Computed values

With rVV10, we obtain for Ga2In2Se3Te3 (space group P2/m) a lowest optical phonon frequency at Γ (imaginary shown as negative) of -99.53 cm-1. Calculations on CoNiMn₂ (space group P6̄m2) with PBEsol yield a lowest optical phonon frequency at Γ (imaginary shown as negative) of 76.34 cm-1. With HSE06+D3, we obtain for α-krypton difluoride a lowest optical phonon frequency at Γ (imaginary shown as negative) of 118.6 cm-1. With PET-OMat-S (machine-learned potential), we obtain for Ti₂Nb₃Ni₅ (space group P4/mmm) a lowest optical phonon frequency at Γ (imaginary shown as negative) of 57.34 cm-1. With PBEsol, we obtain for BaHgSi (space group P6₃/mmc) a lowest optical phonon frequency at Γ (imaginary shown as negative) of 50.89 cm-1. Calculations on WAlS₄ (space group Cmmm) with BEEF-vdW yield a lowest optical phonon frequency at Γ (imaginary shown as negative) of -147.7 cm-1. Calculations on C₈H₆BrN₃O₂ (space group P1̄) with rVV10 yield a lowest optical phonon frequency at Γ (imaginary shown as negative) of 43.06 cm-1. Calculations on LaMoSbO₆ (space group P312) with CHGNet 0.3.0 (machine-learned potential) yield a lowest optical phonon frequency at Γ (imaginary shown as negative) of -173.8 cm-1. Calculations on LiNbS₂ (space group P6̄m2) with PBEsol yield a lowest optical phonon frequency at Γ (imaginary shown as negative) of 207.8 cm-1. With PBEsol, we obtain for CsLaS₂ (space group R3̄m) (+1.6% biaxial strain in the (11-20) plane) a lowest optical phonon frequency at Γ (imaginary shown as negative) of 50.08 cm-1, an average electronic part of the relative permittivity of 4.905 and a direction-averaged n(0) of 2.215. With PBEsol, we obtain for Pt16BiAs (space group C2/m) a lowest optical phonon frequency at Γ (imaginary shown as negative) of -31.51 cm-1. With PBEsol, we obtain for ZrGaAl₂ (space group P4/mmm) a lowest optical phonon frequency at Γ (imaginary shown as negative) of 131.0 cm-1. Calculations on Mg₄Zn₃Se₅Te₂ (space group R3m) with SevenNet-l3i5 (machine-learned potential) yield a lowest optical phonon frequency at Γ (imaginary shown as negative) of -38.36 cm-1. Calculations on Mg₂Cu₂Si₃ (space group C2/m) with PET-OMat-S (machine-learned potential) yield a lowest optical phonon frequency at Γ (imaginary shown as negative) of 92.76 cm-1. With PET-OMat-S (machine-learned potential), we obtain for RuAgCo₂Al₄ (space group I4/mmm) a lowest optical phonon frequency at Γ (imaginary shown as negative) of 113.8 cm-1. With PBEsol, we obtain for HfFeHg₄ (space group F4̄3m) a lowest optical phonon frequency at Γ (imaginary shown as negative) of -65.17 cm-1. With Stillinger-Weber (force field), we obtain for ordered Hg₀.₂Cd₀.₈Te (space group R3m) a lowest optical phonon frequency at Γ (imaginary shown as negative) of 26.90 cm-1. With PET-OMat-S (machine-learned potential), we obtain for ScIrNiGa (space group P6₃mc) a lowest optical phonon frequency at Γ (imaginary shown as negative) of 65.07 cm-1. With r2SCAN, we obtain for Zr₄N₂O₅ (space group I4cm) (+1% biaxial strain in the (110) plane) a lowest optical phonon frequency at Γ (imaginary shown as negative) of 117.7 cm-1, an average electronic part of the relative permittivity of 5.983 and a direction-averaged n(0) of 2.446. With MACE-MPA-0 (machine-learned potential), we obtain for Mn₃Co₁₃ (space group Cmm2) a lowest optical phonon frequency at Γ (imaginary shown as negative) of 95.13 cm-1. With LDA, we obtain for ZnHfF₆ (space group P3̄1c) a lowest optical phonon frequency at Γ (imaginary shown as negative) of 67.57 cm-1. Calculations on RhAu₃Cu₄ (space group I4/mmm) with MACE-MPA-0 (machine-learned potential) yield a lowest optical phonon frequency at Γ (imaginary shown as negative) of 68.40 cm-1. Calculations on Ru2NiGeSi2 (space group P4/mmm) with SevenNet-l3i5 (machine-learned potential) yield a lowest optical phonon frequency at Γ (imaginary shown as negative) of 48.04 cm-1. Calculations on Ga5N2PSb2 (space group R3m) with PET-MAD-S 1.6 (machine-learned potential) yield a lowest optical phonon frequency at Γ (imaginary shown as negative) of 34.51 cm-1.